| formula | symmetry | case | functional | remark | result |
|---|---|---|---|---|---|
| SiO2 on Si(110) | - | O atom (bonded to 2 Si at 1.62 to 1.63 Å with an angle of 146°; 5.5 Å into the amorphous SiO2 from the interface) in a stack | PBEsol ΔSCF on HSE06 geometries | atoms' shifts narrowly missed their lab check; one small model of the interface | O 1s core-level shift with respect to the mean binding energy in the a-SiO2 interior 0.14 eV; ΔE_B(O 1s, initial state) relative to the amorphous SiO2 interior mean 0.16 eV; total minus initial-state O 1s core-level shift (both relative to the mean line inside the amorphous SiO2) -0.02 eV |
| a-HfO2 between two TiN(001) contacts | - | O atom (bonded to 3 Hf at 2.12 to 2.42 Å and 1 Ti at 2.14 Å; 2.5 Å from the defect's centre; 2.2 Å into the amorphous HfO2 from the electrode's outer plane) at an O vacancy (4.3 Å into the amorphous HfO2 from the electrode's outer plane) in a stack | PBEsol ΔSCF on r2SCAN geometries | atoms' shifts narrowly missed their lab check; one small model of the interface; the stack has a lower, rebuilt form | defect-induced shift in the O 1s binding energy of the same atom 0.04 eV; O 1s core-level shift in the initial-state approximation, with respect to the same atom in the absence of the defect 0.09 eV; core-hole screening contribution to the O 1s shift with respect to the same atom in the absence of the defect -0.05 eV |
| non-crystalline Al2O3 layer over a non-crystalline InGaZn4O7 underlayer | - | O atom (bonded to 1 H at 0.98 Å, 1 Al at 1.92 Å and 1 Zn at 2.07 Å; bonded to the added H; 0.1 Å into the amorphous InGaZn4O7 from the interface) at C on O's site with added H (charge +4; spin moment 1 μB; 1.6 Å into the amorphous InGaZn4O7 from the interface) in a stack | r2SCAN ΔSCF on HSE06 geometries | atoms' shifts narrowly missed their lab check; one small model of the interface; the mean of any spin-split line; includes a wider rearrangement of the stack; a lower structure may be missing | E_B − ⟨E_B⟩ for O 1s (average taken inside the amorphous InGaZn4O7 without the defect) 2.48 eV |
| amorphous In-Ga-Zn oxide (In:Ga:Zn = 1:1:2) | - | O atom (neighbours Zn at 1.90 Å (which has 4 O), Zn at 1.91 Å (4 O), Zn at 1.97 Å (4 O); 3.0 Å from the defect) at an O vacancy holding one H (charge -1; as H on metal; the missing O was bonded to 2 Ga and 1 Zn; nearest metals Ga at 1.6 Å, Zn at 2.0 Å, In at 3.0 Å, Zn at 3.2 Å and Zn at 3.4 Å) | r2SCAN ΔSCF | not checked against measurements; a learned potential made the glass; it may ionize in a larger cell; metals trap two of the electrons, and in HSE06 such forms are almost never as stable as charge +1; includes a lasting rearrangement of the glass; without the cell's charged background, about 0.2 eV higher per unit of positive charge | O 1s core-level binding energy shift relative to the O average in the defect-free film -0.81 eV |
| amorphous indium gallium zinc oxide with an atomic ratio of In:Ga:Zn = 1:3:2 | - | O atom (of a hydroxyl; neighbours Ga at 1.86 Å (which has 4 O), In at 2.13 Å (5 O); H at 0.973 Å; 0.97 Å from the defect) at interstitial H (charge +1; as a hydroxyl; nearest metals Ga at 2.3 Å, Zn at 2.7 Å, In at 2.7 Å, Ga at 2.9 Å and In at 2.9 Å) | r2SCAN ΔSCF | a learned potential made the glass; without the cell's charged background, about 0.2 eV higher per unit of positive charge | O 1s core-level binding energy shift relative to the O average in the defect-free film 1.92 eV |
| amorphous indium gallium zinc oxide with an atomic ratio of In:Ga:Zn = 1:2:1 | - | O atom (neighbours Ga at 1.84 Å (which has 5 O), Zn at 1.96 Å (4 O), In at 2.10 Å (5 O); 2.51 Å from the defect) at an O vacancy holding one H (charge -1; as H on metal; the missing O was bonded to 3 Ga; nearest metals In at 1.6 Å, Zn at 1.7 Å, In at 2.6 Å, Ga at 2.7 Å and Zn at 3.9 Å) | LAK ΔSCF on r2SCAN geometries | not checked against measurements; a learned potential made the glass; metals trap two of the electrons, and in HSE06 such forms are almost never as stable as charge +1; without the cell's charged background, about 0.2 eV higher per unit of positive charge | O 1s core-level binding energy shift relative to the O average in the defect-free film -0.20 eV |
| (001) silicon with Al2O3 over an interlayer of SiO2 | - | O atom (bonded to 3 Al at 1.79 to 1.91 Å; 1.1 Å into the amorphous Al2O3 from the SiO2/Al2O3 interface nearest the channel's lower face) in a stack | HSE06 ΔSCF | atoms' shifts narrowly missed their lab check; one small model of the interface; includes this model's interface dipole | O 1s binding energy shift with respect to the average peak position within the amorphous SiO2 on the upper surface of the channel -1.21 eV |
| amorphous oxide of In and Ga in the atomic ratio 3:1 | - | O atom (neighbours Ga at 1.89 Å (which has 4 O), In at 2.12 Å (5 O), In at 2.35 Å (7 O), In at 2.48 Å (6 O); 2.51 Å from the defect) at interstitial H (charge -1; as H on metal; nearest metals In at 1.8 Å, In at 1.9 Å, Ga at 2.8 Å, Ga at 3.2 Å and In at 3.5 Å) | r2SCAN ΔSCF | not checked against measurements; a learned potential made the glass; usually not the lowest form at this charge; without the cell's charged background, about 0.2 eV higher per unit of positive charge | O 1s core-level binding energy shift relative to the O average in the defect-free film -0.13 eV |
| low-density amorphous structure of InGaZnO4 at 5.24 grams per cubic centimetre | - | O atom (neighbours Ga at 1.84 Å (which has 4 O), Zn at 1.85 Å (3 O), Zn at 1.90 Å (3 O); 2.82 Å from the defect) at an O vacancy (charge 0; the missing O was bonded to 1 In and 3 Zn; nearest metals Zn at 1.8 Å, In at 1.9 Å, Zn at 2.3 Å and Zn at 2.7 Å) | HSE06 ΔSCF on r2SCAN geometries | not checked against measurements; a learned potential made the glass | O 1s core-level binding energy shift relative to the O average in the defect-free film 0.38 eV |
| alpha-quartz GeO2 | P3121 | interstitial H, charge +1, atom: O with 1 H at 1.00 Å and 2 Ge at 1.88 to 1.90 Å, 1.0 Å from the defect | HSE06 ΔSCF on r2SCAN geometries | such values missed their lab check | O 1s BE shift vs. pristine crystal 3.16 eV |
| rutile SnO2 | P42/mnm | Ni on Sn's site, charge 0, atom: O with 1 Ni at 1.93 Å and 2 Sn at 2.08 to 2.09 Å, 1.9 Å from the defect | HSE06 ΔSCF on r2SCAN geometries | such values missed their lab check | O 1s BE shift vs. pristine crystal -0.30 eV |
| amorphous indium gallium zinc oxide with an atomic ratio of In:Ga:Zn = 2:1:2 | - | O atom (neighbours Ga at 1.84 Å (which has 4 O), Zn at 1.98 Å (4 O), Zn at 2.05 Å (3 O), Zn at 2.08 Å (4 O); 2.99 Å from the defect) at an O vacancy holding two H (charge 0; as two H on metals; the missing O was bonded to 1 In, 1 Ga and 2 Zn; nearest metals Zn at 2.0 Å, Zn at 2.0 Å, Ga at 2.5 Å, In at 2.8 Å and Zn at 3.1 Å) | r2SCAN ΔSCF | not checked against measurements; a learned potential made the glass; includes a lasting rearrangement of the glass | O 1s core-level binding energy shift relative to the O average in the defect-free film 0.74 eV |
| 0.5 ML O(3-fold hollow)/Mo(110)-(2×1) | - | O atom (in CH3O; bonded to C, and to 3 Mo of the surface) of the adsorbed product of the step MeOH → OMe* + H* (MeOH dissociates at a bond to H), coverage 0.89 per nm² | RPBE ΔSCF on r2SCAN+rVV10 geometries | not checked against measurements; the product may have lower forms | core-level O 1s binding-energy shift (relative to O bonded to H and C in gaseous MeOH, after adding the adsorbate-free surface's work function) -2.20 eV |
| ordered Hf0.5Zr0.5O2 | Pc, monoclinic | nearest-neighbor N_O–V_O pair, polar orthorhombic phase, Hf and Zr in alternate (001) planes, charge +1, on the O site with 2 Hf at 2.04 to 2.13 Å and 1 Zr at 2.17 Å and the O site with 2 Hf at 2.13 to 2.25 Å and 2 Zr at 2.13 to 2.26 Å, atom: O with 2 Hf at 2.04 to 2.15 Å and 2 Zr at 2.20 to 2.33 Å, 4.3 Å from the defect | HSE06 ΔSCF on r2SCAN geometries | such values missed their lab check | O 1s core-level shift relative to the same site in the perfect crystal 0.57 eV; O 1s core-level binding energy shift relative to the average over O sites in the perfect crystal 0.80 eV |
| 4H-SiC | P63mc | O on C's site next to interstitial O, 4H polytype, charge 0, on the C site with 4 Si at 1.89 Å, atom: O with 2 Si at 1.62 Å, part of the defect, the lower in binding energy of 2 such | r2SCAN ΔSCF | such values missed their lab check | O 1s core-level shift with respect to O_C in the +2 charge state -3.32 eV; initial-state contribution to the O 1s core-level shift relative to substitutional O on the C site in charge state +2 -4.27 eV; final-state screening term in ΔE_B(O 1s) relative to O_C(q = +2) 0.95 eV |
| alpha-quartz SiO2 | - | nearest-neighbor Ge_Si–O_i pair, charge -2, atom: O with 1 Si at 1.67 Å and 1 Ge at 1.86 Å, part of the defect | PBEsol ΔSCF on r2SCAN geometries | such values missed their lab check | O 1s BE shift vs. pristine crystal -4.39 eV |
| monoclinic HfO2(001)/amorphous SiO2 stack | - | O atom (bonded to 1 H at 0.96 Å and 2 Hf at 2.09 to 2.11 Å; bonded to the added H; 0.3 Å into the monoclinic HfO2 from the interface) at interstitial H (charge +1; 0.4 Å into the amorphous SiO2 from the interface) in a stack | r2SCAN ΔSCF on HSE06 geometries | atoms' shifts narrowly missed their lab check; one small model of the interface | ΔE_B(O 1s) relative to the average inside defect-free monoclinic HfO2 2.00 eV |
| amorphous In-Ga-Zn oxide (In:Ga:Zn = 2:1:1) | - | O atom (neighbours In at 2.09 Å (which has 5 O), In at 2.12 Å (4 O), In at 2.18 Å (6 O), In at 2.53 Å (6 O); 2.87 Å from the defect) at interstitial H (charge -1; as H on metal; nearest metals In at 1.7 Å, Zn at 2.3 Å, Ga at 3.0 Å, In at 3.4 Å and In at 3.4 Å) | r2SCAN ΔSCF | not checked against measurements; a learned potential made the glass; usually not the lowest form at this charge; without the cell's charged background, about 0.2 eV higher per unit of positive charge | O 1s core-level binding energy shift relative to the O average in the defect-free film -0.81 eV |
| amorphous In-Ga-Zn oxide (In:Ga:Zn = 4:2:3) | - | O atom (of a hydroxyl; neighbours Zn at 2.01 Å (which has 4 O), Zn at 2.05 Å (5 O), In at 2.25 Å (4 O); H at 0.978 Å; 0.98 Å from the defect) at interstitial H (charge -1; as a hydroxyl; nearest metals Zn at 2.3 Å, Ga at 2.5 Å, Zn at 2.6 Å, In at 2.8 Å and Zn at 2.9 Å) | HSE06 ΔSCF on r2SCAN geometries | a learned potential made the glass; it may ionize in a larger cell; metals trap two of the electrons, and in HSE06 such forms are almost never as stable as charge +1; includes a lasting rearrangement of the glass; without the cell's charged background, about 0.2 eV higher per unit of positive charge | O 1s core-level binding energy shift relative to the O average in the defect-free film 0.80 eV |
| non-crystalline Al2O3 layer over a non-crystalline InGa3Zn2O8 underlayer | - | O atom (bonded to 1 W at 1.88 Å, 1 Ga at 1.94 Å and 1 Zn at 1.96 Å; bonded to the added W; 1.8 Å into the amorphous InGa3Zn2O8 from the interface) at W on Ga's site with added H (charge +4; 2.8 Å into the amorphous InGa3Zn2O8 from the interface) in a stack | HSE06 ΔSCF | atoms' shifts narrowly missed their lab check; one small model of the interface; includes a wider rearrangement of the stack; a lower structure may be missing | E_B − ⟨E_B⟩ for O 1s (average taken inside the amorphous InGa3Zn2O8 without the defect) 2.23 eV |
| hydroxylated monoclinic ZrO2(-111), with 4.5 bridging OH per nm² | - | O atom (bonded to C, and to Zr of the surface; accepting an H bond from O) of intact adsorbed HCOOH, coverage 0.75 per nm² | PBEsol ΔSCF on r2SCAN+rVV10 geometries | not checked against measurements; at best metastable, as a reacted form is lower; a bond of the surface opens | O 1s CLS vs. C-bonded O in gas-phase HCOOH -3.11 eV |
| Al2O3-covered, cation-terminated In0.5Ga0.5As(001) | - | O atom (bonded to 2 Al at 1.74 to 1.79 Å and 1 Ga at 1.92 Å; 0.6 Å into the amorphous Al2O3 from the interface) in a stack | r2SCAN ΔSCF on HSE06 geometries | atoms' shifts narrowly missed their lab check; one small model of the interface; the alloy is an ordered stand-in | O 1s core-level shift with respect to the mean binding energy in the a-Al2O3 interior 0.07 eV |
| amorphous form of Ga2O3 | - | O atom (neighbours Ga at 1.83 Å (which has 4 O), Ga at 1.92 Å (6 O), Ga at 1.97 Å (5 O); 2.5 Å from the defect) at interstitial H (charge -1; as H on metal; nearest metals Ga at 1.6 Å, Ga at 2.0 Å, Ga at 2.7 Å, Ga at 2.8 Å and Ga at 3.2 Å) | HSE06 ΔSCF on r2SCAN geometries | not checked against measurements; a learned potential made the glass; usually not the lowest form at this charge; without the cell's charged background, about 0.2 eV higher per unit of positive charge | O 1s core-level binding energy shift relative to the O average in the defect-free film -0.10 eV |
| Si4O5N2 film on the Si(001) substrate | - | O atom (bonded to 2 Si at 1.61 to 1.63 Å with an angle of 126°; 3.3 Å from the defect's centre; 5.4 Å into the amorphous Si4O5N2 from the interface) at a Si dangling bond (backed by two N and one O) with added F (charge 0; 2.4 Å into the amorphous Si4O5N2 from the interface) in a stack | PBEsol ΔSCF on HSE06 geometries | atoms' shifts narrowly missed their lab check; one small model of the interface | E_B − ⟨E_B⟩ for O 1s (average taken inside the amorphous Si4O5N2 without the defect) -0.18 eV; O 1s core-level shift in the initial-state approximation, relative to the average for atoms inside the amorphous Si4O5N2 in the absence of the defect -0.26 eV; final-state relaxation component of the oxygen 1s photoemission shift from the average line inside the amorphous Si4O5N2 before the defect is introduced 0.08 eV |